DD-PBE0 on HSE06 geometries gives the O-Si pair (O_N–Si_Al) in wurtzite AlN (charge -1, spin 1/2, about Cs symmetry, nucleus: Al with 4 N at 1.86 to 1.89 Å, 3.04 Å from the atom with the most spin, mean of 2 alike) (remark: the isotropic part lacks core polarization) an isotropic component of the aluminum-27 hyperfine interaction of 24.4 MHz and a ²⁷Al dipolar hyperfine coupling b (A∥ = a_iso + 2b) of 0.99 MHz.
DFT (r2SCAN) gives an unsupported (100) film with a thickness of 1.67 nm, made of PtAl2 [Fm-3m] (11-atomic-layer slab with two Al-terminated surfaces) a density of states at the Fermi level of 0.331 states/(eV atom).
LAK on r2SCAN geometries gives an O atom (bonded to 1 In and 2 Ga; to 2 In and 2 Ga without the defect; 2.64 Å from the defect) at an O vacancy holding two H (charge +2; as one H on metal and a hydroxyl; the missing O was bonded to 1 In and 2 Ga; nearest metals Ga at 1.8 Å, Ga at 2.0 Å, In at 2.6 Å, In at 3.3 Å and In at 3.3 Å) in non-crystalline In-Ga oxide of metal composition In:Ga = 2:1 (remark: such values missed their lab check; a learned potential made the glass; includes a lasting rearrangement of the glass) an oxygen-17 quadrupolar coupling C_Q of 3.94 MHz.
r2SCAN on HSE06 geometries predicts that the vacancy-F pair (V_Ge–F_i) in diamond-cubic Ge [Fd-3m] (at the measured lattice, charge -1, spin 1, about Cs symmetry, nucleus: Ge with 4 Ge at 2.45 to 2.50 Å, 2.5 Å from the atom with the most spin, mean of 2 alike) (remark: the ground state is unsure; probably depends on the cell's size; the isotropic part lacks core polarization) has an isotropic hyperfine coupling A_iso of the ⁷³Ge nucleus of -9.59 MHz and an anisotropic ⁷³Ge hyperfine coupling constant b (A∥ = a + 2b) of -0.83 MHz.
RPBE on r2SCAN+rVV10 geometries predicts that a tetragonal PbTiO3(001) film (space group P4mm) between two short-circuited RuO2-terminated SrRuO3(001) electrodes (17 cation planes, PbO termination, cubic perovskite SrRuO3 electrodes adopting the film's in-plane lattice, abrupt single-domain model, Ca occupying all terminal cation sites at the top interface, polarization vector pointing away from the top interface) (remark: not checked against measurements; sensitive to spin; a band edge is near the Fermi level in r2SCAN+rVV10, so carriers may spill into the film) has an E⊥ in the film (normal to the film plane, negative if opposing P) of -4.0 MV/cm.
PBEsol ΔSCF on r2SCAN+rVV10 geometries predicts that a surface Hf atom (bonded to 5 O and F, and to Br of the adsorbate; 3.2 Å below the adsorbate-free surface's top heavy atom) beside reacted HBr (split into Br (on Hf) and H (on O)) on am-HfO2 with a surface F concentration of 6.7 at./nm² (adsorbate coverage of 0.84 per nm²) (remark: its lab check passed, but had no case like this; one small patch, and a learned potential made the glass; the surface is metastable, as it has a lower form; other products may be lower; less sure for a transition metal in a compound) has a Hf 4f7/2 binding energy shift relative to the substrate peak of 0.45 eV.
transition-state theory on RPBE//r2SCAN+rVV10 predicts that the reaction O-Cu(hfac)* + N2H4 → O-Cu(NHNH2)* + Hhfac (co-reactant's ligand exchange; following O-H* + Cu(hfac)2 → O-Cu(hfac)* + Hhfac; the grafted Cu is bonded to one O of the surface) on hydroxylated (101) surface of α-cristobalite SiO2, 4.9 OH nm⁻², all single silanols (cell cross-section 1.63 nm² parallel to the surface) (remark: r2SCAN+rVV10 missed its lab check on barriers) has a log10 of the rate in s⁻¹ per unoccupied site for gas-phase reactant at 1 Torr crossing the barrier at 300 °C of -3.3, a log10 of the rate in s⁻¹ per unoccupied site for gas-phase reactant at 1 Torr crossing the barrier at 400 °C of -2.6, a log10 of the rate coefficient in s⁻¹ for crossing the barrier out of the adsorbed state at 100 °C of -2.5, a log10 of the rate coefficient in s⁻¹ for crossing the barrier out of the adsorbed state at 200 °C of 0.9, a log10 of the rate coefficient in s⁻¹ for crossing the barrier out of the adsorbed state at 300 °C of 3.1 and a log10 of the rate coefficient in s⁻¹ for crossing the barrier out of the adsorbed state at 400 °C of 4.6.
DD-r2SCAN gives N incorporated on the O sublattice in A-type La2O3 (total magnetic moment 2 μB for q = +3 and 1 μB for q = +2) (remark: one charge is never the lowest (negative U)) a (2+/3+) level relative to the valence band maximum of 2.03 eV and a (2+/3+) level's depth below the conduction band minimum of 4.00 eV.